Computed values

Compound; Space group; Theory; Remark; Incompressibility [GPa]
BaLaMg2; P4/mmm; HSE06; -; 24
PtMnTe4; P2/m; rVV10; not the ground state; 41